DFT results

With DFT (r2SCAN), we obtain for the H interstitial in TiAlN2 (space group #141) (competing low-energy geometry, H–N coordination number 1, d(H–nearest ideal N site) = 0.90 Å) a H vibrational energy ħω (lowest of three modes, frozen host lattice) of 136 meV, a second-lowest of the three local vibrational mode energies of H (host atoms fixed) of 156 meV and an energy of the highest of the three local vibrational modes of H in a frozen host lattice of 347 meV.
With rev-vdW-DF2, we obtain for Ru(C2H5)(CO)/Ru(0001) (remark: some starts fell apart, so it may be short-lived) a minimum Ru-Ru bond length between adsorbate and surface of 2.41 Å, a d_min(C–Ru), adsorbate C to surface Ru of 2.06 Å, a d_min(O–Ru), adsorbate O to surface Ru of 2.32 Å, a maximum Ru-C bond length within the adsorbate of 2.42 Å, a C–C bond length in the adsorbate of 1.50 Å and an intra-adsorbate Ru–H bond length of 1.99 Å.